Ir2AgCuAl2 [P4mm] / PBEsol / average DOS within approximately ±0.4 eV of the Fermi level 0.533 states/eV per atom
YNi2Zn [Pmma] / PET-OMat-S (machine-learned potential) / G_H 44.79 GPa / Hill Young's modulus E_H 115.9 GPa / Voigt-Reuss-Hill Poisson ratio ν_VRH 0.293 / longitudinal acoustic velocity (polycrystalline average) 4.680 km s⁻¹ / transverse acoustic velocity v_T in polycrystalline form 2.531 km s⁻¹ / Debye temperature derived from elastic moduli 332.9 K